First-principles data

r2SCAN+rVV10 run on tetragonal Ru4Y8N3 (space group P4/mmm, tetragonal) finished: magnetic moment = 0.00 μB/atom
HSE06 run on tetragonal thorium nitride bromide (space group P4/nmm, tetragonal) finished: calculated Eg = 3.67 eV